crystal, symmetry, case, observed, functional, remark, computed band gap [eV]
CeFeGa2, Cmcm, -, -, HSE12s, doubtful: it relaxed to a cell whose proportions differ from the given one's by over 8%, 0.00
C2N5Ti6Zr, No. 8, "-3% [010] uniaxial strain, lateral dimensions fixed", -, r²SCAN, -, 0.00
ordered Cs0.5K0.5CaP, No. 99, -, -, GGA-PBEsol, -, 1.44
Cu6SnMoS8, F-43m, -, -, B3PW91, -, 2.15
CdSSe5Zn5, No. 156, -, -, HSE, -, 2.31
Cs3F4In, No. 160, -, -, HSE, -, 4.08
beta-GaS, -, -, band gap = 2.5 eV, HSE06+D3, -, 2.55
AuCl3, No. 14, +1.5% biaxial strain parallel to (001), -, evGW0@r²SCAN, -, 3.57
imiterite (Ag2HgS2), No. 14, -, -, r²SCANh, -, 1.45
Ag3AlB8, No. 191, -, -, r²SCAN, -, 0.00
InPd5Zr4, No. 123, +2% [110] uniaxial strain, -, HSE, -, 0.00
CaN2Ti, No. 156, -, -, r²SCAN+rVV10, -, 1.88
Cu4SiGeTe6, Cm, -, -, HSE12s, -, 0.00
CrRh2Te4, No. 12, "-3% biaxial strain in (100), no Poisson relaxation", -, GGA-PBEsol, -, 0.00
L12 Pd3Ti, -, -2.4% biaxial strain parallel to (111), -, GGA-PBEsol, -, 0.00
In2MnO6Sn, No. 146, +3% biaxial strain parallel to (10-10), -, HSE, -, 1.34